Computed values

Crystal	Symmetry	System	Theory	Remark	⁸⁹Y isotropic hyperfine coupling constant [MHz]	⁸⁹Y dipolar hyperfine coupling constant T (A∥ = A<sub>iso</sub> + 2T) [MHz]
cubic yttrium oxide	Ia-3	Si<sub>Y</sub> defect, charge 0, spin 1/2, on the Y site with 6 O at a mean 2.28 Å, about C1 symmetry, nucleus: Y with 6 O at 2.20 to 2.65 Å, with the most spin	DD-PBE0 on HSE06 geometries	hardly checked against measurements for such a metal; this charge is never the stable one; the orbital term is left out, and may be large; the isotropic part lacks core polarization	-80.2	-4.33